DFT results

MnRh in Pm-3m, +1.6% biaxial strain in the (110) plane / DFT-HSE06 / wavenumber of the lowest-lying optical phonon at the Brillouin zone centre (negative if imaginary): 198.1 cm^-1